{"formula": "diamond cubic silicon", "sg": "Fd-3m", "case": "Cu_Si, charge -2, spin 1/2, about Cs symmetry, nucleus: Si with 1 Cu at 2.27 Å and 3 Si at 2.33 to 2.37 Å, 3.61 Å from the atom with the most spin, mean of 2 alike", "xc": "HSE06", "remark": "the isotropic part lacks core polarization", "isotropic hyperfine interaction with the ²⁹Si nucleus [MHz]": -53.5, "²⁹Si anisotropic hyperfine parameter b (with A∥ = a + 2b) [MHz]": -7.65}